DFT results

Calculations on wurtzite copper hydride ((0001)-plane biaxial strain: -2.4%) with TPSS yield a mh* (harmonic average over directions) of 0.506 m₀.